DFT results

- shorted MIM capacitor with a wurtzite AlN(0001) dielectric and Pt(111) electrodes, 8 cation planes thick, fcc Pt strained to fit the film, abrupt single-domain model, with 2/3 N added for each outermost cation at its top interface, polarized away from the top interface: r2SCAN+rVV10 (remark: not checked against measurements; an electrode reconstructed) zero-field out-of-plane polarisation of the structure at the film centre, referenced to the layered hexagonal structure 134.4 μC cm⁻², electric displacement field at the center of the film 133.8 μC cm⁻², εzz at the film center (relative to bulk at the same in-plane lattice) 0.0 %
- amorphous InGaZnO_x (In/Ga/Zn molar ratio 4/1/1), O atom (neighbours Ga at 1.85 Å (which has 4 O), In at 2.06 Å (5 O), In at 2.14 Å (5 O); 2.33 Å from the defect) at an O vacancy (charge +2; the missing O was bonded to 2 In and 1 Ga; nearest metals In at 2.5 Å, Ga at 2.6 Å, In at 2.6 Å, In at 3.2 Å and In at 3.5 Å), broadening width 1 eV, energies corrected to reproduce the experimental peak in ZnO: r2SCAN with half a core hole (remark: not checked against measurements; a learned potential made the glass) X-ray absorption cross-section σ at O K-edge peak 1 of 3 1.36 Mb, X-ray absorption cross-section σ at the 2nd of 3 O K-edge peaks 0.79 Mb, σ_peak (O K-edge XAS, peak 3 of 3) 0.49 Mb
- (101)-oriented α-cristobalite SiO₂ with a single-silanol surface concentration of 4.9 × 10¹⁴ cm⁻², O atom (in C2H6ClO3Si; bonded to O and Si) of the adsorbed product of the step O-SiMe2Cl* + O3 → O-SiMeCl(OOOMe)* (earlier: SiMe2Cl2 binds at O-H and loses Cl as HCl), 0.61 nm⁻² coverage: r2SCAN+rVV10 (remark: the product may have lower forms) O-O bond distance 1.46 angstrom, internuclear distance of the oxygen-silicon bond 1.68 angstrom, z coordinate relative to the highest non-hydrogen atom of the slab without adsorbate 2.3 angstrom
- CH₃(ad) on an Ir(211) slab preloaded with 1.6 C5H4Et groups per nm², slab area 1.82 × 10⁻¹⁴ cm² per cell: rev-vdW-DF2 (remark: this method missed its lab check on clean surfaces) energy of adsorption (negative = exothermic) -2.60 eV
- N on O's site near the interface of amorphous HfO2 on amorphous InGa3Zn2O8, 0.6 Å into the amorphous InGa3Zn2O8 from interface 1, at a site bonded to 1 Ga + 1 Hf + 1 Zn, Fermi level at the VBM of amorphous InGa3Zn2O8, against N2 molecules and O2 molecules: HSE06 (remark: one site in one model; includes a wider rearrangement of the stack; not converged with the cell's size; not checked against measurements) formation energy (q = +4) -5.66 eV, formation energy (q = +3) -3.63 eV, formation energy (q = +2) -1.17 eV, formation energy (q = +1) 1.57 eV
- (In, La) co-doped layered hexagonal AlN with 4.17% In and 4.17% La on the cation sites, layers held flat, fully relaxed, single Al₄₄In₂La₂N₄₈ SQS: r2SCAN+rVV10 volume per cation 20.77 Å3, axial ratio c/a 1.280
- zero-bias junction of w-Al₀.₆₇Sc₀.₃₃N(0001) with Ti-terminated TiN(111) on both sides, 8 cation planes thick, ordered alloy with zigzag chains of the rarer cation, rock-salt TiN strained to fit the film, single domain, with 1/3 F added for each outermost cation at its top interface, polarized toward the top interface, planes counted from the interface that the polarization points away from: r2SCAN+rVV10 (remark: not checked against measurements; the electrode is strained by up to 5.6%) layer-resolved out-of-plane cation–anion polar shift (cation layer 1) 0.62 angstrom, layer-resolved out-of-plane cation–anion polar shift (cation layer 2) 0.51 angstrom, layer-resolved out-of-plane cation–anion polar shift (cation layer 3) 0.52 angstrom, layer-resolved out-of-plane cation–anion polar shift (cation layer 4) 0.53 angstrom, layer-resolved out-of-plane cation–anion polar shift (cation layer 5) 0.53 angstrom, layer-resolved out-of-plane cation–anion polar shift (cation layer 6) 0.51 angstrom
- anatase TiO2 (I41/amd) with Ge on 6.25% of the Ti sites (1.8×10²¹ cm⁻³), periodic array of neutral dopants, at the undoped r2SCAN lattice, no spin-orbit coupling: r2SCAN (remark: not checked against measurements) shift of the valence band maximum on doping, referenced to the host atomic cores 0.020 eV, spectral weight retained by the valence band edge 99 %, Ge-projected weight of the valence-band edge 0.0 %, dopant-induced CB edge shift (host-core reference) 0.073 eV, retained spectral weight at the conduction band minimum (CBM) 89 %, CBM weight on Ge 0.0 %